r²SCAN gives Hf$_{3}$RuAl$_{3}$Si$_{2}$ (hafnium ruthenium aluminum silicide) in #189 a magnitude of C$_{Q}$(Ru) of 12.4 MHz, a Ru NQR frequency ν$_{NQR}$ (highest line) of 3.72 MHz, an electric field gradient (EFG) V$_{zz}$ at aluminum nuclei of -2.44 ×10²¹ V/m², a η of the EFG at Al of 0.57, a magnitude of C$_{Q}$(Al) of 8.64 MHz and an Al NQR frequency ν$_{NQR}$ (highest line) of 2.45 MHz.